Calculated properties

Calculations on Ta₂FeSi₂ in P4/mbm, No. 127 with PET-OMat-S (machine-learned potential) yield a volume of 14 Å³ per atom.
With PBEsol+DMFT, we obtain for D03 Mn₃Ga (at 1.5 gigapascals) a calculated band gap of 0.0 eV. Measurements on Mn3Ga (tetragonal DO22, I4/mmm) at ambient pressure find a band gap of 0 eV (a metal, no gap).